First-principles data

According to HSE06, interstitial H near the interface of SiO2 on relaxed Si0.75Ge0.25(001) (5.8 Å into the amorphous SiO2 from interface 2, bonded to 1 O at charge +1, bonded to 1 Si at charge -1) (remark: one site in one model; one charge is only metastable; its depth differs with its charge; this method missed its lab check) has a transition level above valence band of Si0.75Ge0.25 (+1/0) of 1.18 eV, a transition level below conduction band of Si0.75Ge0.25 (+1/0) of -0.17 eV, a transition level above valence band of amorphous SiO2 (+1/0) of 5.28 eV, a transition level below conduction band of amorphous SiO2 (+1/0) of 2.19 eV, a transition level above valence band of Si0.75Ge0.25 (0/-1) of -0.15 eV and a transition level below conduction band of Si0.75Ge0.25 (0/-1) of 1.16 eV.

According to HSE06, interstitial H near the interface of pseudomorphic Si on Si0.75Ge0.25(001) (6.8 Å into the Si from interface 1, bonded to 2 Si at charge +1, bonded to 1 Si at charge -1) (remark: one site in one model; its depth differs with its charge; this method missed its lab check) has a transition level above valence band of Si0.75Ge0.25 (+1/-1) of 0.58 eV, a transition level below conduction band of Si0.75Ge0.25 (+1/-1) of 0.43 eV, a transition level above valence band of Si (+1/-1) of 0.74 eV and a transition level below conduction band of Si (+1/-1) of 0.24 eV.

At the HISS level, interstitial Ge near the interface of HfO2/SiO2 on Si0.75Ge0.25(001) strained to Si (7.0 Å into the Si0.75Ge0.25 from interface 4, the lower (001) face of Si0.75Ge0.25 against SiO2, bonded to 2 Ge + 4 Si at charge +2, bonded to 3 Si at charge -2) (remark: one site in one model; the same calculation in HSE06 missed its lab check) shows a transition level above valence band of Si0.75Ge0.25 (+2/0) of 0.43 eV and a transition level above valence band of Si0.75Ge0.25 (0/-1) of 1.17 eV.